| Compound | Symmetry | Functional | Remark | InSnBi–InSnSb mixing energy (F-43m endmembers as reference) [meV atom⁻¹] |
|---|---|---|---|---|
| In2Sn2BiSb | P-4m2, no. 115 | HSEsol | doubtful: it includes the strain energy of another functional's geometry | -1.506 |